{"formula": "amorphous Ga₂O₃", "xc": "r2SCAN+rVV10", "remark": "a learned potential made the glass", "mass per unit volume [g/cm³]": 5.33}
{"formula": "alpha-quartz GeO2", "sg": "P3121", "case": "F on O's site next to F on O's site, charge 0", "xc": "r2SCAN", "Bader atomic charge at a single Ge site (distance to defect centre: 4.5 Å) [e]": 2.53, "O Bader charge averaged over 2 atoms located 4.8 Å from the center of the defect [e]": -1.25}
{"formula": "amorphous Ga-Zn oxide (Ga:Zn = 5:1)", "case": "Ga atom (bonded to 3 O; to 4 O without the defect; 1.77 Å from the defect) at an O vacancy (charge 0; the missing O was bonded to 3 Ga; nearest metals Ga at 1.5 Å, Ga at 1.8 Å, Ga at 2.4 Å, Zn at 3.2 Å and Ga at 3.5 Å)", "xc": "LAK on r2SCAN geometries", "remark": "such values missed their lab check; a learned potential made the glass", "C_Q (e²qQ/h) of ⁷¹Ga [MHz]": 16.6}
{"formula": "TaAl3", "sg": "I4/mmm", "case": "D022 structure, in shear on (001) along [110], other stresses relaxed", "xc": "r2SCAN", "remark": "not checked against measurements; approximate; only a few wavevectors were tested", "Cauchy stress at the first lattice instability (soft-phonon type) [GPa]": 17.4, "critical engineering shear strain γc for the first lattice instability [%]": 20.0}